DFT results

cubic GaP, Pt substituting for Ga
functional: HSE06
nearest-neighbour Pt–P distance, charge state +1: 2.29 angstrom
Pt off-site displacement, q = +1: 0.19 angstrom
nearest-neighbour Pt–P distance, charge state 0: 2.31 angstrom
Pt off-site displacement, q = 0: 0.15 angstrom
nearest-neighbour Pt–P distance, charge state -1: 2.30 angstrom
Pt off-site displacement, q = -1: 0.18 angstrom